DFT results

compound & system & theory & remark & result \\
\hline
bare, unpassivated (101) surface of the anatase polymorph of TiO$_2$ & surface Ti atom (bonded to 5 O, and to F of the adsorbate; 0.7 Å below the adsorbate-free surface's top heavy atom; one of 2 alike) beside intact adsorbed SiF4, coverage 0.86 per nm² & r2SCAN ΔSCF on r2SCAN+rVV10 geometries & its lab check passed, but had no case like this; its calibration, in a metal, may not carry over; at best metastable, as a reacted form is lower; less sure for a transition metal in a compound & Ti 2p3/2 BE (vs. E$_{vac}$ of the adsorbate-free surface, one-point calibration to experiment) 463.44 eV \\
hydroxylated α-Al$_2$O$_3$(0001) termination with 15.3 μ-OH/nm² & Ti atom (in ClTi; bonded to Cl, and to 3 O of the surface) of the adsorbed product of the step O-H* + (O)2TiCl2* → (O)3TiCl* + HCl (earlier: TiCl4 binds at O-H and loses Cl as HCl, then the grafted group loses Cl as HCl to another O-H), coverage 0.73 per nm² & HSE06 ΔSCF on r2SCAN+rVV10 geometries & its lab check passed, but had no case like this; its calibration, in a metal, may not carry over; the product may have lower forms; less sure, as electrons probably drifted into a level that the hole pulls down; less sure for a transition metal in a compound & Ti 2p3/2 BE (vs. E$_{vac}$ of the adsorbate-free surface, one-point calibration to experiment) 461.37 eV \\
clean TiN(100) & surface Ti atom (bonded to 5 N, and to Cl and W of the adsorbate; level with the adsorbate-free surface's top heavy atom) beside reacted WCl6 (split into Cl4W (on N and Ti) and 2 × Cl (on Ti)), coverage 0.86 per nm² & PBEsol ΔSCF on r2SCAN+rVV10 geometries & its lab check passed, but had no case like this; its calibration, in a metal, may not carry over; other products may be lower & Ti 2p3/2 core-level binding energy relative to E$_F$ (calibrated against one experimental peak) 454.81 eV \\
TiN(111)/o-Hf$_{0.5}$Zr$_{0.5}$O$_2$/TiN(111) heterostructure with extra O at an areal density of 5.6 nm⁻² & Ti atom (bonded to 1 H at 2.04 Å, 3 N at 2.07 to 2.10 Å and 2 O at 2.16 to 2.38 Å; bonded to the added H; in the electrode's outer plane that the polarization points away from) at H on O's site (1.2 Å outside the electrode's outer plane that the polarization points away from) in a stack & r2SCAN ΔSCF & atoms' shifts narrowly missed their lab check; one small model of the interface; the oxide has a head-to-head domain wall & Fermi-level-referenced Ti 2p3/2 binding energy (calibrated with one measured line) 454.71 eV; Ti 2p core-level shift (CLS) referenced to the mean binding energy within the electrode in the absence of the defect -0.45 eV \\
(100) surface of Si$_{0.5}$Ge$_{0.5}$ with each dimer capped by OH at silicon and H at germanium, the groups alternating sides along the row & Ti atom (in C6H18N3Ti; bonded to 3 N, and to O of the surface) of the adsorbed product of the step O-H* + Ti(NMe2)4 → O-Ti(NMe2)3* + HNMe2, coverage 0.82 per nm² & HSE06 ΔSCF on r2SCAN+rVV10 geometries & its lab check passed, but had no case like this; one random arrangement of the alloy; its calibration, in a metal, may not carry over; the product may have lower forms; less sure, as electrons probably drifted into a level that the hole pulls down; less sure for a transition metal in a compound & Ti 2p3/2 BE (vs. E$_{vac}$ of the adsorbate-free surface, one-point calibration to experiment) 460.14 eV \\
bare CoSi2(111), ending in a Si-Co-Si trilayer & Ti atom (bonded to 4 O, and to Co of the surface) of intact adsorbed Ti(OMe)4, coverage 0.91 per nm² & r2SCAN ΔSCF on r2SCAN+rVV10 geometries & its lab check passed, but had no case like this; its calibration, in a metal, may not carry over; less sure for a transition metal in a compound & Ti 2p3/2 core-level binding energy relative to E$_F$ (calibrated against one experimental peak) 455.87 eV \\
zb-ZnS(110) with one H$_2$S per outermost Zn, 1/3 dissociated into SH + H & Ti atom (in Cl3Ti; bonded to 3 Cl, and to S of the surface) of the adsorbed product of the step S-H* + TiCl4 → S-TiCl3* + HCl, coverage 0.82 per nm² & HSE06 ΔSCF on r2SCAN+rVV10 geometries & its lab check passed, but had no case like this; the surface is metastable, as it has a lower form; its calibration, in a metal, may not carry over; the product may have lower forms; less sure, as electrons probably drifted into a level that the hole pulls down; less sure for a transition metal in a compound & Ti 2p3/2 BE (vs. E$_{vac}$ of the adsorbate-free surface, one-point calibration to experiment) 461.79 eV \\
bare C54-TiSi2(001) & surface Ti atom (bonded to H and 7 Si, and to Si of the adsorbate; 0.1 Å above the adsorbate-free surface's top heavy atom) beside intact adsorbed SiH3Cl, coverage 0.64 per nm² & RPBE ΔSCF on r2SCAN+rVV10 geometries & its lab check passed, but had no case like this; the thin slab distorts; the surface is metastable, as it has a lower form; its calibration, in a metal, may not carry over; at best metastable, as a reacted form is lower & Ti 2p3/2 core-level binding energy relative to E$_F$ (calibrated against one experimental peak) 453.88 eV \\